Simulation summary

* CrRbON in I212121: r2SCAN meta-GGA density 4.18 g/cm³, cohesive energy 4.20 eV/atom, states at Fermi level 0.10 per eV per atom